Calculated properties

chromium germanium carbide (space group R-3m), neutral missing Ge atom | r2SCAN | change of the net moment by a vacancy 4.26 μB
CuSbN2F6 (space group Pnma) | HSE06 | theoretical band gap 3.76 eV
Ca2HfSiO6 (space group P21/c) | HSE06 | theoretical least direct gap 6.72 eV | theoretical band gap with spin-orbit coupling 6.59 eV
Na2SeS4 (space group P2_12_12) | rev-vdW-DF2 | energy of formation -0.50 eV/atom
Au3Ge2P4 (space group C2/c) | r2SCAN | density 8.11 g/cm³ | energy above competing phases 24 meV/atom | cohesive energy 3.65 eV/atom | states at Fermi level 0.28 per eV per atom
CoGaAl2O6 (space group Pc), (011) surface, no spin | r2SCAN | surface energy 1.78 J/m2
Sc5N4(0001) surface (space group R-3m) | r2SCAN+rVV10 | surface energy 1.87 J/m2
La2HfO5 (space group Pnma), missing O atom | r2SCAN, against HSE06's band edges | defect's acceptor level, above the valence-band top 4.76 eV
Ba2Sr3O(O2)4 (space group I4/mmm) | r2SCAN | theoretical band gap 2.42 eV
BiZnO2Cl (space group P2_1/m) | r2SCAN+rVV10 | energy of formation -1.49 eV/atom
ordered BSe0.5S0.5 (space group P2/m) | HSE06 | theoretical band gap 3.84 eV
Gd2GaAlO6 (space group P2_1/c) | HSE06 | largest atomic moment 6.87 μB | magnetisation 0.00 T | lead of parallel spins over the best other order -1 meV per magnetic atom
Ni3Ga2GeSi3(311) surface (space group Cmce), spin-unpolarized | r2SCAN (remark: perhaps lowered by a distortion) | surface energy 1.11 J/m2
LiNb12C9S6 (space group P-31m) | r2SCAN | share of the equilibrium shape on its main form of face 75 % | flatness of the equilibrium shape 6.48 | elongation of the equilibrium shape 1 | sphericity of the equilibrium shape 0.54
Mg2WMo5S8 (space group P1) | r2SCAN+rVV10 | net moment 0.00 μB/atom
Al8Cr7Se20 (space group R3m) | r2SCAN+rVV10 | volume 22.6 Å³/atom
RbAlO2 (space group I-42d) | G0W0 with spin-orbit coupling | theoretical band gap 7.08 eV
K2MgTiO4 (space group Pca2_1) | HSE06 | theoretical band gap 5.85 eV
Li2MgO2 (space group P42/nmc) | r2SCAN | energy of formation -2.28 eV/atom
Li2MgGeSe4(010) surface (space group Pmn2_1), against: water | r2SCAN+rVV10 | semilocal ionisation energy 5.92 eV | semilocal electron affinity 3.67 eV
Y3InN(210) surface (space group Pm-3m) | r2SCAN | work function 3.23 eV
TaNbSn (space group P4/nmm), (001) surface | r2SCAN (remark: on (001), next to Sn) | barrier to splitting gaseous H2O in r2SCAN 0.94 eV | barrier to splitting adsorbed H2O in r2SCAN 1.08 eV | transition-state energy for splitting H2O in r2SCAN 0.94 eV | energy of H2O's fragments side by side in r2SCAN 0.24 eV
NaGdTi16Ge14O48 (space group R3) | r2SCAN+U+rVV10 | volume 13.4 Å³/atom
CeZr6Sn16TcO48 (space group C2/m) | r2SCAN | shear modulus 96 GPa | Young's modulus 249 GPa